Computed values

## bixbyite In2O3 (Ia-3, cubic), beryllium-on-indium substitution (Be(In)), charge 0, spin 1/2, on the In site with 6 O at a mean 2.19 Å, about C1 symmetry, nucleus: O with 3 In at 2.18 to 2.25 Å, with the most spin
r2SCAN on HSE06 geometries results
remark: a lower, rearranged state exists; in a test radical the isotropic part was over 25% off the all-electron value
¹⁷O hyperfine coupling (Axx + Ayy + Azz)/3: -92.8 MHz
uniaxial hyperfine constant b of the oxygen-17 nucleus (A∥ = a + 2b): -114 MHz

## cassiterite (SnO2), complex of a fluorine-on-oxygen substitution and a zinc-on-tin substitution (F(O)–Zn(Sn)), charge 0, spin 1/2, about Cs symmetry, nucleus: O with 2 Sn at 2.14 to 2.16 Å and 1 Zn at 2.30 Å, with the most spin
r2SCAN on HSE06 geometries results
remark: in a test radical the isotropic part was over 25% off the all-electron value
¹⁷O hyperfine coupling (Axx + Ayy + Azz)/3: -95.5 MHz
uniaxial hyperfine constant b of the oxygen-17 nucleus (A∥ = a + 2b): -118 MHz

## monoclinic ZrO2 (P21/c), Mg on Zr's site next to N on O's site, charge 0, spin 1/2, on the O site with 3 Zr at a mean 2.09 Å, about C1 symmetry, nucleus: O with 3 Zr at 2.15 to 2.22 Å and 1 Mg at 2.28 Å, 2.68 Å from the atom with the most spin
HSE06 results
¹⁷O hyperfine coupling (Axx + Ayy + Azz)/3: -7.00 MHz
uniaxial hyperfine constant b of the oxygen-17 nucleus (A∥ = a + 2b): -3.34 MHz
spin density integrated over the atom's Voronoi cell: 0.019 electrons
PAW-sphere s spin population of the atom: 0.001 electrons
Np↑ − Np↓ in the atom's PAW sphere: 0.015 electrons

## monoclinic HfO2 (P21/c), La on Hf's site next to S on O's site, charge 0, spin 1/2, on the O site with 3 Hf at a mean 2.08 Å, about C1 symmetry, nucleus: O with 3 Hf at 2.10 to 2.15 Å, 2.55 Å from the atom with the most spin
r2SCAN on HSE06 geometries results
remark: this charge is never the stable one; in a test radical the isotropic part was over 25% off the all-electron value
¹⁷O hyperfine coupling (Axx + Ayy + Azz)/3: -12.5 MHz
uniaxial hyperfine constant b of the oxygen-17 nucleus (A∥ = a + 2b): -7.64 MHz

## 4H-SiC (P6_3mc, hexagonal), complex of an oxygen-on-carbon substitution and a silicon antisite on the carbon site (O(C)–Si(C)), 4H polytype, charge +1, spin 1/2, on the hexagonal site of C and the quasi-cubic site of C, about Cs symmetry, nucleus: O with 3 Si at 1.78 to 1.81 Å, part of the defect, 2.7 Å from the atom with the most spin
HSE06 results
remark: this charge is never the stable one
¹⁷O hyperfine coupling (Axx + Ayy + Azz)/3: -139 MHz
uniaxial hyperfine constant b of the oxygen-17 nucleus (A∥ = a + 2b): -8.62 MHz
quadrupolar coupling constant χ of oxygen-17: 6.57 MHz
asymmetry parameter η: 0.06
spin density integrated over the atom's Voronoi cell: 0.103 electrons
PAW-sphere s spin population of the atom: 0.014 electrons

## beta-Ga2O3 (C2/m), Fe on Ga's site next to interstitial H, charge 0, spin 2, on the Ga site with 6 O at a mean 2.00 Å, about C1 symmetry, nucleus: O with 2 Ga at 1.80 to 1.89 Å and 1 Fe at 2.06 Å, 2.06 Å from the atom with the most spin
r2SCAN on HSE06 geometries results
remark: in a test radical the isotropic part was over 25% off the all-electron value
¹⁷O hyperfine coupling (Axx + Ayy + Azz)/3: -12.8 MHz
uniaxial hyperfine constant b of the oxygen-17 nucleus (A∥ = a + 2b): -1.85 MHz

## MgO (Fm-3m, cubic), complex of a nitrogen-on-oxygen substitution and a sodium-on-magnesium substitution (N(O)–Na(Mg)), charge +1, spin 1/2, about Cs symmetry, nucleus: O with 1 N at 1.46 Å and 4 Mg at 2.01 to 2.26 Å, 1.46 Å from the atom with the most spin
r2SCAN on HSE06 geometries results
remark: this charge is never the stable one; in a test radical the isotropic part was over 25% off the all-electron value
¹⁷O hyperfine coupling (Axx + Ayy + Azz)/3: -20.1 MHz
uniaxial hyperfine constant b of the oxygen-17 nucleus (A∥ = a + 2b): -20.4 MHz

## low quartz (SiO2), complex of a zirconium-on-silicon substitution and the potassium interstitial (Zr(Si)–K(i)), charge 0, spin 1/2, about C1 symmetry, nucleus: O with 1 Si at 1.58 Å, 1 Zr at 2.02 Å and 1 K at 2.58 Å, 2.02 Å from the atom with the most spin
DD-PBE0 on HSE06 geometries results
remark: this charge is never the stable one
¹⁷O hyperfine coupling (Axx + Ayy + Azz)/3: -4.35 MHz
uniaxial hyperfine constant b of the oxygen-17 nucleus (A∥ = a + 2b): -2.13 MHz
quadrupolar coupling constant χ of oxygen-17: -3.24 MHz
spin density integrated over the atom's Voronoi cell: 0.044 electrons

## α-Al2O3 (R-3c), Ga on Al's site next to N on O's site, charge +2, spin 1/2, about C1 symmetry, nucleus: O with 4 Al at 1.84 to 2.01 Å, 2.41 Å from the atom with the most spin
DD-PBE0 on HSE06 geometries results
¹⁷O hyperfine coupling (Axx + Ayy + Azz)/3: -15.6 MHz
uniaxial hyperfine constant b of the oxygen-17 nucleus (A∥ = a + 2b): -12.8 MHz
quadrupolar coupling constant χ of oxygen-17: 2.38 MHz
spin density integrated over the atom's Voronoi cell: 0.069 electrons

## ordered Hf0.5Zr0.5O2 (Pc, monoclinic), complex of a gallium-on-hafnium substitution and an yttrium-on-hafnium substitution (Ga(Hf)–Y(Hf)), polar orthorhombic phase, Hf and Zr in alternate (001) planes, charge -1, spin 1/2, about C1 symmetry, nucleus: O with 1 Zr at 2.06 Å, 1 Hf at 2.10 Å and 1 Y at 2.15 Å, 2.92 Å from the atom with the most spin
HSE06 results
remark: a lower, rearranged state exists
¹⁷O hyperfine coupling (Axx + Ayy + Azz)/3: -3.96 MHz
uniaxial hyperfine constant b of the oxygen-17 nucleus (A∥ = a + 2b): -3.70 MHz
quadrupolar coupling constant χ of oxygen-17: 1.42 MHz
asymmetry parameter η: 0.87
spin density integrated over the atom's Voronoi cell: 0.020 electrons
PAW-sphere s spin population of the atom: 0.001 electrons

## α-quartz GeO2 (P3121), N on O's site next to N on O's site, charge -1, spin 1/2, about C1 symmetry, nucleus: O with 2 Ge at 1.72 to 1.79 Å, 5.78 Å from the atom with the most spin
DD-PBE0 on HSE06 geometries results
remark: this charge is never the stable one
¹⁷O hyperfine coupling (Axx + Ayy + Azz)/3: -5.63 MHz
uniaxial hyperfine constant b of the oxygen-17 nucleus (A∥ = a + 2b): -0.72 MHz
quadrupolar coupling constant χ of oxygen-17: -8.03 MHz
spin density integrated over the atom's Voronoi cell: 0.004 electrons

## anatase TiO2, manganese-on-titanium substitution (Mn(Ti)), charge -1, spin 2, about D2d symmetry, nucleus: O with 1 Mn at 1.90 Å and 2 Ti at 1.95 Å, 1.9 Å from the atom with the most spin, mean of 2 alike
r2SCAN on HSE06 geometries results
remark: in a test radical the isotropic part was over 25% off the all-electron value
¹⁷O hyperfine coupling (Axx + Ayy + Azz)/3: -1.52 MHz
uniaxial hyperfine constant b of the oxygen-17 nucleus (A∥ = a + 2b): 2.13 MHz